otherwise H-terminated 4H-SiC(0001), reaction Cl* → Cl(g) (desorption of a radical) at a surface Si atom, H* on an Si next to the site, 0.98 nm² cell by rev-vdW-DF2//r2SCAN+rVV10 (remark: not checked against measurements) -> desorption energy 4.80 eV
otherwise H-terminated 4H-SiC(0001), reaction SiH3* → SiH3(g) (desorption of a radical) at a surface Si atom, H* on an Si next to the site, 0.98 nm² cell by HSE06-D3(BJ)//r2SCAN+rVV10 (remark: not checked against measurements) -> desorption energy 3.39 eV